Simulation summary

Compound & System & Functional & Remark & Energy of the transition state relative to the gas-phase reactant [eV] \\
\hline
H abstraction from H₂O* to give OH* and H* on Mo(110) bearing 1.7 PhEt per nm² & 1.75 nm² cell, PhEt: ethylbenzene & r²SCAN+rVV10//rev-vdW-DF2 & the same calculation in rev-vdW-DF2 missed its lab check on clean surfaces' barriers; the search may have missed a lower arrangement of the layer; any barrier to entering the layer is left out & -0.17 \\
RuCl₂(CO)₃(a) → RuCl₂(CO)₂(a) + CO(a) on chlorine-precovered ruthenium (0001) at 3.9 Cl nm⁻² & slab cell with a surface area of 1.02 nm² & optB88-vdW//rev-vdW-DF2 & the same calculation in rev-vdW-DF2 missed its lab check on clean surfaces' barriers; the saddle has no imaginary mode on a rigid slab; the layer rearranges into a higher form than its reference, and a lower one may exist; any barrier to entering the layer is left out & -3.78 \\